Calculated properties

When KTaS₃ (Cc) is calculated with r2SCANh, the computed minimum vertical gap between the valence and conduction bands is 2.00 eV and the crystallographic density Dx is 3.88 g/cm³.

We ran PBE on K₂Be₃Se₄ (C222) and found that its crystallographic density Dx is 3.53 g/cm³, its formation energy with respect to competing phases is 15 meV atom⁻¹ and its E_coh per atom is 3.53 eV atom⁻¹.

We ran r2SCAN on Zn₂B₂O₅ (C2/c) and found that its bulk modulus B0 is 68 GPa.

When Cs₂AuTaS₄ (Fddd) is calculated with HSEsol, the formation energy is -1.2 eV atom⁻¹.

We ran r2SCAN+rVV10 on YScH₄Cl₂ (Pm) and found that its magnetization M is 0.0 μB/atom.

We ran r2SCAN on HBO (R32) and found that its formation energy is -1.3 eV atom⁻¹. Measurements on B3O3H3 (boroxin) find a formation enthalpy of -1262 kJ/mol (298 K).

We ran PBEsol with the coupling to phonons on Ho₅Tl₃ (C2/m) and found that its electronic heat capacity coefficient γel is 34.65 mJ/(mol K²).

When LiAlSi (F-43m) is calculated with r2SCAN, the shear modulus μ is 61 GPa and the Young's modulus E is 141 GPa.